First-principles data

Compound, Space group, Method, Result
Na2RuNbO6, R-3, DFT (r2SCAN), theoretical density 4.46 g/cc; energy relative to the most stable decomposition products 3 meV per atom; cohesive energy 5.27 eV per atom
(C4H4N2)(C2Br4), P21/c, r2SCAN+rVV10, ΔEf 0.14 eV per atom
rhombohedral Ni6As, R-3, DFT-PBE, volume per atom 11.2 A^3/atom
tetragonal HfNb2Ge2, P4/mbm, DFT (r2SCAN), theoretical density 9.81 g/cc; energy relative to the most stable decomposition products 40 meV per atom; cohesive energy 6.01 eV per atom; total DOS at the Fermi energy 0.23 per eV per atom